DFT results

[rev-vdW-DF2] MoS3 (molybdenum trisulfide) (R-3): magnetic moment per atom = 0.00 μB/atom
[r2SCAN] Zr12Ti3CrRu8O4 (R-3m): atomic volume = 15.9 Å³/atom
[r2SCAN] Al2HfN3 (Cmc2_1): atomic volume = 11.5 Å³/atom
[r2SCAN] Ba2NiThO6 (C2/m): mass density = 7.17 g cm⁻³, energy above the convex hull of competing phases = 47 meV per atom, atomization energy per atom = 5.92 eV/atom
[r²SCAN+rVV10] Co2TaAl (Fm-3m): atomic volume = 12.9 Å³/atom
[r2SCAN] VMn3Pd2 (Cmmm): atomic volume = 14.7 Å³/atom
[r²SCAN+rVV10] BiGeRuO7 (Cmc2_1): mass density = 6.22 g cm⁻³, energy above the convex hull of competing phases = 194 meV per atom, atomization energy per atom = 4.46 eV/atom
[r²SCAN+U] TiO (titanium monoxide) (R-3): maximum local moment m_max = 0.82 μB, volume magnetization μ0M = 0.00 T, energetic preference for ferromagnetism over the lowest-lying alternative ordering = -98.1 meV per magnetic atom
[r²SCAN+rVV10] HgBeSe2 (C2/c): magnetic moment per atom = 0.00 μB/atom
[r²SCAN+U] Li3Mn(CO3)3 (Ama2): bulk elastic modulus = 51 GPa
[r2SCAN] CaB3O4(OH)3 (P2_1/c), (001) slab: surface formation energy = 0.61 J/m^2
[r²SCAN+rVV10] Pt2ScInTe5 (C2/m): magnetic moment per atom = 0.00 μB/atom
[r2SCAN] LuScVFe3 (P6_3mc): magnetic moment per atom = 0.45 μB/atom
[r2SCAN] Co3Ni4Pt (Amm2), (100) slab: surface formation energy = 2.03 J/m^2
[r²SCAN+rVV10] Ni4Pd (I4/mmm): G = 94 GPa, elastic modulus (E) = 247 GPa
[HSE06] (NH4)2K3Al4TaF22 (P1): ΔEf = -2.76 eV/atom